DFT results

compound; space group; functional; second-order elastic constant C11 [GPa]; second-order elastic constant C12 [GPa]; second-order elastic constant C13 [GPa]; second-order elastic constant C33 [GPa]; second-order elastic constant C44 [GPa]
HfSi4C5; R3m; PET-OMat-S (machine-learned potential); 352.7; 111.5; 71.72; 436.5; -1106